Task: estimate the LDA on PBEsol geometries result for randomly placed Hf atoms on W sites in W (Im-3m) (3.0 per 100 lattice sites).
Answer: g(E_F), electronic density of states per atom at the Fermi level 0.42 states/(eV atom)

Q: What does DFT (PBEsol) give for amorphous Ru45Al30C25 (melt-quenched) (remark: some light atoms bonded to each other; a learned potential made the glass)?
A: The total DOS per atom at the Fermi energy is 0.48 states/(eV atom).

Q: What does DFT (r2SCAN) give for a free-standing 2.41 nm diameter [111] nanowire of Al (Fm-3m) (199 atoms per repeat)?
A: The g(E_F), electronic density of states per atom at the Fermi level is 0.365 states/(eV atom).

Task: estimate the DFT (r2SCAN) result for a free-standing (001) slab, 0.73 nm thick, of HfSi2 (No. 63) (4-layer slab).
Answer: g(E_F), electronic density of states per atom at the Fermi level 0.342 states/(eV atom)